Simulation summary

formula	symmetry	method	mean distance from Zr to its 6 nearest neighbours [Å]	mean distance from Hf to its 6 nearest neighbours [Å]
HfZrTi2O8	P2	PBE	2.094	2.076